First-principles data

TM gives ScNbMnFe (F-43m) a density of states within about 0.4 eV of the Fermi energy of 0.999 states/eV per atom, a DOS spin polarization near EF of -19.81 % and a maximum atom-resolved spin moment of 0.257 Bohr magnetons.
r2SCAN predicts that La2CuO4 (Cmce) (+1% biaxial strain in the (001) plane) has a density of states within about 0.4 eV of the Fermi energy of 0.140 states/eV per atom, an energy relative to the unstrained structure of 1.711 meV per atom and a mean in-plane stress σ∥ (positive = tensile) of 2.132 GPa.
r2SCAN+D3(BJ) gives ScICl (P1) (+0.75% biaxial strain in the (001) plane) (remark: doubtful: the average over energy may be far from the value at the Fermi level itself, and can even change the other way) a density of states within about 0.4 eV of the Fermi energy of 0.579 states/eV per atom.
LDA gives Ta6CoC3S6 (C2/m, #12) a density of states within about 0.4 eV of the Fermi energy of 0.371 states/eV per atom, a DOS spin polarization near EF of 2.79 % and a maximum atom-resolved spin moment of 0.648 Bohr magnetons.